* Ti2Ta3Mo4(105) (space group I4/mmm): LDA surface formation energy 2.90 J/m²
* Pt4AlGe3(110) (space group Cm): r²SCAN surface formation energy 1.01 J/m²
* Ca2Zn5Si(010) (space group Cmcm): r²SCAN surface formation energy 0.95 J/m²
* Hf5O2(510) (space group C2/c): r²SCAN surface formation energy 1.91 J/m²
* MnFeSn4(312) (space group I422): r²SCAN surface formation energy 0.80 J/m²
* Ti4TaGe3 (space group I4/mcm), (001) surface: r²SCAN surface formation energy 1.89 J/m²
* CaAg2Bi2(001) (space group P4/nmm): r2SCAN+rVV10 surface formation energy 0.55 J/m²
* lanthanum oxytelluride (La2O2Te) (space group I4/mmm), (001) face: r²SCAN (remark: may be polar) surface formation energy 1.62 J/m²
* ZnIn2Te4 (space group I-4), (103) surface: r2SCAN+rVV10 surface formation energy 0.52 J/m²
* Tb2Ir2Ga(010) (space group C2/c): r²SCAN surface formation energy 1.40 J/m²
* BaAg2Te2(110) (space group Pnma): r2SCAN+rVV10 surface formation energy 0.59 J/m²
* L12 Pd3Sn(110): r2SCAN+rVV10 surface formation energy 1.85 J/m²